{"compound": "OSG network (SiCOH) of composition Si₂₇C₁₈O₄₅H₅₄ with 1.5 silicon atoms per CH3 group", "system": "reaction Si-CH3 + HF → Si-F + CH4 of one molecule with one Si-CH3 bond, product of attack on Si (linked to 3 O, 1 C) with C leaving (linked to 3 H, 1 Si, at 108°/111°/113° to the bond), for one representative linkage of 1.83 Å", "method": "r2SCAN+rVV10", "remark": "the glass is a bond-switching model", "Bader charge of the attacked Si [e]": 3.27, "Bader charge of the molecule's F [e]": -0.85}